Computed values

According to r2SCAN, YbPdIn4 (space group Cmcm) has a states at Fermi level with spin-orbit coupling of 0.81 per eV per atom. At the r2SCAN level, BaPdZnSn2 (space group I-4m2) shows a states at Fermi level with spin-orbit coupling of 0.37 per eV per atom. At the r2SCAN level, Np2Rh2In (space group P4/mbm) shows a states at Fermi level with spin-orbit coupling of 0.91 per eV per atom. At the r2SCAN level, ordered Hf1.5Ti0.5Zn (space group P4/mmm) shows a states at Fermi level with spin-orbit coupling of 0.63 per eV per atom and a cohesive energy with spin-orbit coupling of 4.43 eV/atom.